formula	symmetry	theory	plasma frequency [eV]	r.m.s. Fermi speed [×10⁵ m/s]	interconnect figure of merit ρλ [×10⁻¹⁶ Ω m²]	ω<sub>p</sub>,min [eV]	maximum Drude plasma frequency [eV]	ρλ product along the best axis [×10⁻¹⁶ Ω m²]
LaCu2Ga	P63/mmc	r²SCAN	4.31	4.19	14.0	3.12	4.79	12.8
Mo2AlSi3	P1	r²SCAN	2.39	3.11	29.6	1.94	3.06	18.6